Calculated properties

orthorhombic SBr4 (No. 59) was studied in r2SCAN+rVV10, where its ρ equals 3.78 g/cc, its energy above the lowest-energy combination of other phases equals 68 meV per atom and its cohesive energy of the solid equals 1.78 eV atom⁻¹.